First-principles data

NbCoAg [P63/mmc, no. 194] was studied in r2SCAN, where its calculated bandgap equals 0.00 eV. CrPt2Ni2 [C2/m, no. 12] was studied in PBEsol (remark: not the ground state), where its polycrystalline P-wave velocity equals 5.176 km/s, its aggregate shear-wave velocity VS equals 2.774 km/s and its Debye temperature ΘD from the average sound velocity equals 397.8 K. Within PBEsol, MnFe2Ni [R-3m] (remark: doubtful) is found to have a ΔHf of 0.02 eV atom⁻¹. Within HSE06, PbSbO2Cl [Cmcm] is found to have a calculated bandgap of 2.82 eV. Rb4HCl2Br [P2/m, no. 10] (uniaxial strain ∥ [100]: -1%) was studied in HSE06, where its length of lattice vector a equals 8.050 Å, its unit-cell parameter b equals 4.712 Å, its cell parameter along the c axis equals 8.178 Å, its calculated density equals 2.801 g cm⁻³, its ⟨dNN⟩ equals 3.273 Å and its smallest first-neighbour distance of chlorine equals 3.260 Å. BaIrZn3 [I4mm, no. 107] was studied in r2SCAN, where its ΔHf equals -0.22 eV atom⁻¹. Within r2SCAN, LaCuO3 [R-3c, no. 167] (uniaxial strain ∥ [0001]: -1.2%) is found to have a phonon contribution to the basal-plane electrical resistivity at 300 K of 28.25 μΩ·cm, a phonon-limited resistivity along the c axis at 300 K of 26.96 μΩ·cm, a λe-ph of 0.398 and an electron mean free path λ (300 K) of 6.492 nm. TaTiHfNb3Si4 [Pm, no. 6] was studied in PBEsol, where its volume per atom equals 15.7 Å3/atom. cubic AgTaO3 was studied in PBEsol, where its average high-frequency dielectric constant equals 6.672, its isotropically averaged refractive index n(λ → ∞) equals 2.583 and its extraordinary minus ordinary refractive index equals 0.000. In2Ga3P4Sb [R3m, no. 160] was studied in optB88-vdW (remark: doubtful: it includes the strain energy of another functional's geometry), where its ΔHf equals -0.23 eV atom⁻¹. CaNiCN [P4/nmm] was studied in HSE06, where its electronic DOS in a window of about ±0.2 eV centered on the Fermi energy equals 0.214 states/eV per atom. Within HSE06, BaPt2Cu4 [I4/mmm] (remark: without LO-TO splitting) is found to have a highest phonon wavenumber at q = 0 (without LO–TO splitting) of 209 cm-1. Within PBEsol+D3, MgS [P42/mnm, no. 136] is found to have a calculated direct band gap of 3.179 eV. Within r2SCAN, BaMn2NAs [I4mm] (remark: doubtful) is found to have a ΔHf of -0.51 eV atom⁻¹. Ti3WZn2 [P4/mmm] was studied in PET-MAD-S 1.6 (machine-learned potential), where its bulk elastic modulus equals 128 GPa. Ag2TaAsO6 [P-1, no. 2] was studied in evGW0@PBEsol, where its calculated bandgap equals 3.52 eV. Zn2Cd2SeTe3 [Amm2, no. 38] was studied in r2SCAN, where its ΔHf equals -0.60 eV atom⁻¹. La4Y2O9 [P3m1, no. 156] was studied in PBEsol, where its calculated direct band gap equals 3.838 eV. Zr6WPt [I4/mmm, no. 139] (uniaxial strain ∥ [110]: -1.6%) was studied in AM05, where its electronic DOS in a window of about ±0.2 eV centered on the Fermi energy equals 1.141 states/eV per atom. AlB5P5As [Pm, no. 6] (uniaxial strain ∥ [010]: -1%) was studied in r2SCAN, where its largest P–ligand distance in the first coordination shell equals 2.263 Å and its average transverse strain equals 0.141 %. BaCdPt2Al [I-4m2, no. 119] was studied in OFR2, where its volume per atom equals 22.1 Å3/atom. Within MACE-MPA-0+D3(BJ) (machine-learned potential), MgCd3S2TeSe [Cm] is found to have a G_Hill of 13.04 GPa, an E_VRH of 35.90 GPa, a highest zone-center phonon frequency of the computed cell of 315.8 cm-1, a formation energy referenced to the Fmm2 phases of MgCd3S2Se2 and MgCd3S2Te2 of 4.707 meV per atom, a Poisson's ratio (Voigt–Reuss–Hill average) of 0.377 and a polycrystalline P-wave velocity of 3.733 km/s. AgBS2 [I-42d, no. 122] was studied in r2SCAN, where its length of lattice vector a equals 5.491 Å, its cell parameter along the c axis equals 8.546 Å, its calculated density equals 4.712 g cm⁻³, its ⟨dNN⟩ equals 2.100 Å, its smallest first-neighbour distance of boron equals 1.950 Å and its largest B–ligand distance in the first coordination shell equals 1.950 Å. Within LDA, ZnHfO3 [R-3, no. 148] is found to have an average high-frequency dielectric constant of 4.719, an isotropically averaged refractive index n(λ → ∞) of 2.172 and an extraordinary minus ordinary refractive index of -0.127.